Computed values

With r2SCAN meta-GGA, we obtain for Sn6As2P3S(010) in Cmmm, no. 65 a work function of 4.44 eV. Calculations on NiTaB2(101) in Pnma, no. 62 (spin polarization neglected) with r2SCAN meta-GGA yield a work function of 4.54 eV. Calculations on SnYP2(10-17) in R-3m, no. 166 with r2SCAN meta-GGA yield a work function of 4.42 eV. Calculations on the (310) surface of Ac3Cu2Ge4 in C2/m with r2SCAN meta-GGA yield a work function of 3.23 eV. With r2SCAN meta-GGA, we obtain for the (103) surface of CaPd2Si2 in I4/mmm a work function of 3.90 eV. Calculations on NiWB2(111) in Pmma, no. 51 (spin polarization neglected) with r2SCAN meta-GGA yield a work function of 4.97 eV. Calculations on CdAu2Ti(211) in Fm-3m, no. 225 with DFT (PBEsol) yield a work function of 4.35 eV. With r2SCAN+rVV10, we obtain for the (001) surface plane of SCOC (Sr2CuO2Cl2) in I4/mmm, no. 139 a work function of 5.25 eV. Calculations on the (221) surface of Nb6SnBi in Pm-3 with DFT (PBEsol) yield a work function of 3.88 eV. Calculations on Zn2Pd5Pr(114) in I4/mmm, no. 139 with DFT (PBEsol) yield a work function of 4.20 eV. Calculations on Sn9P8S(110) in I4/mmm, no. 139 (a different cut) with DFT (PBEsol) yield a work function of 4.28 eV. With r2SCAN meta-GGA, we obtain for Nb6GeSb(201) in Pm-3, no. 200 a work function of 3.98 eV. Calculations on the (111) surface of ZrCu2Cd in Fm-3m with r2SCAN meta-GGA yield a work function of 4.38 eV.